DFT results

Formula; Space group; Case; Method; Volume per atom [Å³/atom]
C2 Ru1 Ta1; P-6m2; under 3 GPa; DFT (PBE); 10.5
Ca1 F4 Mg1; Cmmm; ε_[100] = +3.6%, uniaxial; DFT (PBE); 14.0
Ba2 O6 Sn1 Ti1; P4/mmm; ε_[110] = +1.5%, uniaxial; DFT (PBEsol); 13.4
C1 Cr1 Ta1 Ti1; P-3m1; under 15 GPa; PET-OMat-S (machine-learned potential); 12.5
Hf4 N5 Zr1; I4/mmm; -2% (001) biaxial strain; PET-MAD-S 1.6 (machine-learned potential); 11.3
La2ZrN2S2; P-6m2; -; DFT (PBE); 20.7
Ni2 O9 Te3; P6_3/m; -; PBE+U; 16.0
B27 TiSi; -; ε_[010] = +1.5%, uniaxial; DFT (PBE); 15.0